We ran r²SCAN+rVV10 on a shorted capacitor of polar (Pca21) Hf0.5Zr0.5O2 (111) between Pt(111) electrodes (6 cation planes thick, ordered alloy, fcc Pt strained to fit the film, abrupt single-domain model, polarization counted from cubic fluorite, with La in place of all the outermost cations and 1/2 O removed for each outermost cation at its top interface, polarized toward the top interface, at the interface that the polarization points away from) (remark: not checked against measurements; an electrode reconstructed) and found that its areal density of contacts from the film's Zr to the electrode's Pt is 11.0 per nm², its shortest length of contacts from the film's Zr to the electrode's Pt is 3.14 Å and its mean length of contacts from the film's Zr to the electrode's Pt is 3.42 Å.